[r2SCAN+rVV10 with independent particles and HSE06's gap, where absorption reaches 1 per μm] orthorhombic SrMgSnSe₄ in Fdd2, r2SCAN+rVV10 optimized structure: theoretical Eg^opt = 2.89 eV [measured: SrMgSnSe4 (orthorhombic): band gap = 1.8 eV]
[r2SCAN+rVV10] Ni2NbSn in Fm-3m: E_f = -0.2 eV per atom
[r2SCANh] BaV2O6·H2O in P212121: theoretical minimum direct band gap = 4.53 eV
[revPBE+D3] orthorhombic MnNb₂O₆ (manganese niobate) in Pbcn (remark: D3 may have made this false; of the electrons alone, at long wavelengths): refractive index n = 2.65, optical anisotropy Δn = 0.157